Calculated properties

Task: estimate the DFT (PBEsol) result for MgCdHg2S4 (space group I-42m) (remark: doubtful).
Answer: static ε_r 13.8

Q: What does PET-MAD-S 1.6 (machine-learned potential) give for tantalum-site lutetium (LuTa) in tantalum diboride (space group No. 164) (site fraction 1/18)?
A: The substitution energy is -0.95 eV.

Q: What does DFT (r2SCAN) give for Cs4Tl4Te4SeS (space group No. 2)?
A: The mean atomic volume is 43.3 Å³ per atom.

Task: estimate the DFT (r2SCAN) result for Ni3Cu(110) surface (space group No. 123) (8.7 Å thick layer).
Answer: mean nearest-neighbour distance 2.420 Å, slab thickness d between the centres of the outermost atoms 7.024 Å and minimum distance between any two atoms 2.386 Å

Task: estimate the DFT (PBEsol) result for TaCo4Ga3(100) surface (space group No. 139) (8.2 Å thick layer).
Answer: work function φ 4.79 eV

Q: What does DFT (r2SCAN) give for Ga substituting for Zn (site 1 of 2) in Cd4Zn2STe5 (space group P1) (1 in 6)?
A: The lattice parameter along the a axis is 4.468 Å, the unit-cell edge length b is 8.918 Å, the lattice constant c is 9.988 Å, the ⟨d_NN⟩ (dopant site, 4-fold coordination) is 2.765 Å and the lattice volume change on a per-atom basis is 1.129 %.

Task: estimate the PBEsol+DMFT result for neutral tin on the indium site (SnIn) in In2SnMoO8 (space group No. 65) (supercell size: 24 atoms).
Answer: long-time d-shell moment in the paramagnet (maximum over sites) 0.847 μ_B and largest instantaneous d-shell moment m_inst 1.658 μ_B

Q: What does DFT (r2SCAN) give for Au2Bi2O2SeS (space group No. 74)?
A: The mean atomic volume is 19.1 Å³ per atom.

Q: What does DFT (r2SCAN) give for Zr6VSb2 (space group P-62m)?
A: The ΔE_f is -0.50 eV atom⁻¹.

Q: What does PBEsol+D3(BJ) give for Al6P2As3Sb (space group No. 25) (remark: doubtful: it includes the strain energy of another functional's geometry)?
A: The ΔE_f is -0.33 eV atom⁻¹.

Task: estimate the DFT (r2SCAN) result for a neutral Si interstitial in Y4SiSbTe2 (space group P2/m) (32-atom cell).
Answer: maximum displacement of a host atom from its unrelaxed position 0.571 Å

Q: What does hybrid DFT (HSE06) give for hafnium-site scandium (ScHf) in HZO (space group No. 109) (site fraction 1/4) (remark: doubtful: the cells may differ in a second way, such as a distortion that only some of them made, so their differences needn't come from the stated change)?
A: The calculated width of the largest electronic gap close to E_F is 3.842 eV, the calculated HOMO-LUMO energy gap ΔE_HL is 1.521 eV and the maximum site-projected spin moment is 0.746 μ_B.